DFT results

Calculations on the 197Au Mössbauer spectrum of AuMg5 [Cmmm] with r²SCAN yield a quadrupole splitting ΔE_Q of Au of 0.64 mm/s, an electric field gradient (EFG) V_zz at gold nuclei of 6.03 ×10²¹ V/m² and an EFG asymmetry (Au) of 0.18.

Calculations on the 197Au Mössbauer spectrum of AuAg8F6 [P-3] with r²SCAN yield a quadrupole splitting ΔE_Q of Au of 0.21 mm/s, an electric field gradient (EFG) V_zz at gold nuclei of 1.98 ×10²¹ V/m² and an EFG asymmetry (Au) of 0.00.